DFT results

Crystal, Theory, Remark, Mean bond length [Å], Formation energy E_f [eV/atom]
amorphous aluminum strontium boron oxynitride (Al0.6Sr0.26B0.14O1.27N0.067), r2SCAN+rVV10, a learned potential made the glass, 2.059, -3.06